{"compound": "GaSb", "space_group": "I-4m2, #119", "system": "neutral missing Sb atom, Ga-rich environment, 32 atoms per supercell", "method": "DFT-LDA", "remark": "doubtful: it includes the strain energy of another functional's geometry", "formation energy [eV]": 1.4}
{"compound": "In₃AlP₄", "space_group": "P-43m, #215", "system": "neutral Li interstitial defect, 32-atom supercell, referenced to the pure elements", "method": "PET-OMat-S (machine-learned potential)", "formation energy [eV]": -0.6}
{"compound": "rocksalt YSe", "system": "neutral native Se interstitial, Y-rich environment, 32 atoms per supercell", "method": "PET-MAD-S 1.6 (machine-learned potential)", "formation energy [eV]": 6.0}
{"compound": "Ti₂SiGe", "space_group": "P-6m2, #187", "system": "neutral missing Ti atom, 36-atom supercell, referenced to the pure elements", "method": "DFT (PBEsol)", "formation energy [eV]": 3.0}
{"compound": "Mo6PtAl", "space_group": "Pm-3", "system": "neutral Mo vacancy, 32-atom cell, from the pure elements", "method": "PET-OMAD-S (machine-learned potential)", "formation energy [eV]": 3.1}
{"compound": "MoSe2", "system": "neutral Se-on-Mo antisite in a sheet, 36-atom cell, Se-rich", "method": "DFT (PBEsol)", "formation energy [eV]": 3.1}
{"compound": "Be₄TeO₇", "space_group": "F-43m, #216", "system": "neutral missing O atom (4-fold site), 48-atom supercell, referenced to the pure elements", "method": "SevenNet-0 (machine-learned potential)", "formation energy [eV]": 6.1}
{"compound": "Mo₂WS₃Se₃", "space_group": "Cm, #8", "system": "neutral Cu interstitial defect, 27-atom supercell, referenced to the pure elements", "method": "PBE+D3(BJ)", "formation energy [eV]": 1.7}